Pt4SSe6Te [#156], Cl dopant on a Se site (Cl_Se) (site 3 of 6), 1 in 24 by PET-OMat-S (machine-learned potential) (remark: doubtful: it includes the strain energy of another functional's geometry) => substitution energy E_sub 0.2 eV
GeSiC2 [#160], neutral Ge antisite on the C site (Ge_C) (next to 1 Ge and 3 Si), 28-atom cell, from the pure elements by SevenNet-l3i5 (machine-learned potential) => E_form 2.4 eV
magnesium monoxide [#225], (110) face, 4.5 Å film by LAK => E_vac − E_VBM 4.7 eV; vs measured: MgO (Fm-3m): ionisation energy 6.7 eV (MIES)
Al3As2Sb [#119], S dopant on a Sb site (S_Sb), 1 in 5 by PBE => substitution energy E_sub -0.5 eV
Hf3Ti [#44] by PBE => density of states N(E) averaged over approximately E_F ± 0.4 eV 1.064 states/eV per atom, unscreened plasma energy averaged over polarisation directions 3.785 eV, ρ × λ (directional average) 13.95 10⁻¹⁶ Ω m², ΔE_mix vs. P63/mmc Hf and P63/mmc Ti 29.06 meV atom⁻¹
Zr4SiN3 [P2/m] by r2SCAN => volume per atom 14 Å3/atom
PdZn, (101) film, about 9 Å thick, with Mg for the outermost Zn by PBE => density of states N(E) averaged over approximately E_F ± 0.2 eV 0.323 states/eV per atom
PtNiSi2 [P4mm] by WC => density of states N(E) averaged over approximately E_F ± 0.4 eV 0.255 states/eV per atom